{"compound": "free-standing (011) slab of monoclinic (P21/c) HfO2 with 8 cation layers", "system": "HCl coverage of 3 per 37 Å² on each side", "method": "r2SCAN on r2SCAN+rVV10 geometries", "remark": "not checked against measurements; some molecules are loosely bound and turn easily; sensitive to the arrangement of H", "magnitude of the vacuum-level step across the film [eV]": 0.00}
{"compound": "vacuum-separated Hf0.5Zr0.5O2 (112) slab containing 8 cation planes and constructed from the tetragonal structure (space group P42/nmc)", "system": "indices defined for lattice constants 3.6, 3.6, 5.2 Å, hafnium and zirconium occupying alternate planes, double-sided adsorption with 2 H2O per side in a 37 Å² cell", "method": "r2SCAN+rVV10", "remark": "not checked against measurements; it may have no barrier to the lower form; sensitive to the arrangement of H; only metastable", "magnitude of the vacuum-level step across the film [eV]": 0.00}
{"compound": "free-standing (100) slab of monoclinic (P21/c) ZrO2 with 6 cation layers", "system": "H2O coverage of 2 per 28 Å² on each side", "method": "r2SCAN on r2SCAN+rVV10 geometries", "remark": "not checked against measurements; sensitive to the arrangement of H", "magnitude of the vacuum-level step across the film [eV]": 0.00}
{"compound": "free-standing α-Al2O3(11-20) thin film (corundum, R-3c, 6 cation layers)", "system": "indexing cell 4.8 Å × 4.8 Å × 13.0 Å, HCl uptake of 2 per 36 Å² per side", "method": "LDA on r2SCAN+rVV10 geometries", "remark": "not checked against measurements; sensitive to the arrangement of H", "magnitude of the vacuum-level step across the film [eV]": 0.01}
{"compound": "self-standing TiO2(100) film of 6 cationic layers derived from the bulk brookite structure", "system": "1 O replaced with 1 NH per face per 28 Å² surface unit cell, indices based on a 9.2 × 5.4 × 5.1 Å unit cell", "method": "r2SCAN on r2SCAN+rVV10 geometries", "remark": "not checked against measurements; sensitive to the arrangement of H", "magnitude of the vacuum-level step across the film [eV]": 0.01}
{"compound": "freestanding (110) film of cubic-phase CeO2 (fluorite, space group Fm-3m) with a thickness of 8 cation layers", "system": "HF coverage of 2 per 42 Å² on each side", "method": "r2SCAN on r2SCAN+rVV10 geometries", "remark": "not checked against measurements; sensitive to the arrangement of H", "magnitude of the vacuum-level step across the film [eV]": 1.90}
{"compound": "free-standing (01-11) film of 6 cation layers cut from hexagonal (P-3m1) La2O3", "system": "2×1 slab with HF adsorbed on both sides, 5 per 55 Å² on each, indexed to a 3.9 × 3.9 × 6.1 Å cell", "method": "PBEsol on r2SCAN+rVV10 geometries", "remark": "not checked against measurements; sensitive to the arrangement of H", "magnitude of the vacuum-level step across the film [eV]": 0.00}